DFT results

compound	space group	functional	calculated smallest direct gap [eV]
Ba₂CaSe₄Sr	P2/m	HSE06	2.821